Simulation summary

| compound | symmetry | system | functional | formation energy [eV/atom] | experiment |
|---|---|---|---|---|---|
| Be9Al22Si9As40 | P2 | - | HSE06 | -0.44 | - |
| TiS | Pmmn | - | r2SCAN+rVV10 | -1.61 | TiS (hexagonal, P63/mmc): formation enthalpy = -269 kJ/mol (298 K) |
| HfV6O17 | C2 | - | HSE06 | -2.52 | - |
| Rh4Pd2Pt | R-3m | - | r²SCAN | 0.02 | - |
| Na2ScInS4 | P2/m | - | r²SCAN | -1.54 | - |
| Cu17Hg7Ge7PS32 | P-42m | - | r2SCANh | -0.41 | - |
| Ni48Si16C | Fm-3m | non-spin-polarized | r²SCAN | -0.40 | - |
| ZnNiIn4Al4F30 | P-1 | - | r2SCAN+rVV10 | -3.10 | - |
| ThRuGaH2 | P63/mmc | - | r²SCAN | -0.58 | - |
| NaBiS2 | Fd-3m | - | r2SCAN+rVV10 | -0.90 | - |
| Mo6PtZn3N2 | R32 | - | r²SCAN | -0.30 | - |
| Sc6Ta5Re3N16 | Amm2 | - | GGA-PBEsol | -1.46 | - |
| Cu2TaPtTe4 | Fmm2 | - | r2SCAN+rVV10 | -0.15 | - |
| K2Li2BaNiAs2S2 | Pmma | - | r²SCAN | -1.16 | - |
| Ti4CrC5 | I4/m | - | r²SCAN | -0.74 | - |
| HfMoCo2Si2 | Cmc2_1 | - | r2SCAN+rVV10 | -0.55 | - |
| LaNiIn | P-62m | - | r²SCAN | -0.50 | - |
| Sc9Ti2Ta2C11 | P-1 | - | r²SCAN | -0.70 | - |
| Fr2Pd3Se4 | Fmmm | - | r²SCAN | -0.84 | - |
| Ba2Ca3Si2N6 | P-1 | - | r²SCAN | -1.22 | - |
| CaScGe | I4/mmm | - | r²SCAN | -0.73 | - |
| MnTiO4 | P4/m | - | r2SCAN+U | -2.52 | - |
| SrBe2P2 | P-3m1 | - | r2SCAN+rVV10 | -0.81 | - |
| gamma′-Ni3Al | Pm-3m | - | r²SCAN | -0.42 | formation enthalpy = -0.3967 eV/atom (cubic, 298 K) |
| TlBiS2 | R-3m | - | r2SCAN+rVV10 | -0.50 | - |
| Cs3BiO4 | Pnma | - | r2SCAN+rVV10 | -1.44 | - |
| Mg4TiV3P16O48 | P-1 | - | r2SCAN+U | -2.58 | - |
| Mn4AuB4 | Immm | - | GGA-PBEsol | -0.35 | - |
| ZrTe3 | P2_1/m | - | r2SCAN+rVV10 | -0.83 | - |
| TaGaAs | C2/m | - | r²SCAN | -0.30 | - |
| Co15Ge2Si3 | I4/mmm | - | r²SCAN | -0.15 | - |
| BaPb2Hf2S7 | Cmc2_1 | - | r²SCAN | -1.53 | - |